With r²SCAN+rVV10, we obtain for the (01-11) surface of trigonal CaS2Sn2 (P-3m1, #164) a work function of 4.2 eV.
Calculations on the (11-20) surface of rhombohedral CaCuHf3Pt3SbSn3 (R3m, #160) with r²SCAN yield a work function of 4.1 eV.
Calculations on the (10-11) surface of Zr6Ti2Re (R-3) with r²SCAN yield a work function of 3.4 eV.
With r²SCAN, we obtain for the (111) surface of alpha-RuP4 (P21/c) a work function of 5.2 eV.
With r²SCAN+rVV10, we obtain for the (01-12) surface of trigonal GeSb2 (P-3m1, #164) a work function of 4.5 eV.
Calculations on the (201) surface of orthorhombic CaCuNiO4 (Pnma, #62) with r²SCAN yield a work function of 6.1 eV.
With r²SCAN, we obtain for the (0001) surface of rhombohedral Bi2Cs6Pt (R-3m, #166) a work function of 1.7 eV.
Calculations on the (331) surface of PtGe2 (Fm-3m) with r²SCAN yield a work function of 4.7 eV.
With r²SCAN+rVV10, we obtain for the (110) surface of cubic MnNbTe (F-43m, #216) (no spin) a work function of 3.9 eV.
With r²SCAN, we obtain for the (100) surface of Cs2RbAg (P21/m) a work function of 1.8 eV.
Calculations on the (12-38) surface of rhombohedral AlOs4Zr3 (R-3m, #166) with r²SCAN yield a work function of 3.8 eV.
With r²SCAN+rVV10, we obtain for the (102) surface of tetragonal CsCu4S3 (P4/mmm, #123) a work function of 4.3 eV.
Calculations on the (210) surface of cubic AuInTi (F-43m, #216) with r²SCAN yield a work function of 4.1 eV.
With r²SCAN+rVV10, we obtain for the (0001) surface of trigonal S6Ta2Zr (P-31m, #162) a work function of 5.3 eV.
With r²SCAN, we obtain for the (10-11) surface of rhombohedral Cu2InO4 (R-3m, #166) a work function of 5.4 eV.
With r²SCAN+rVV10, we obtain for the (111) surface of monoclinic B4Gd2IrRh (P2_1/m, #11) a work function of 3.5 eV.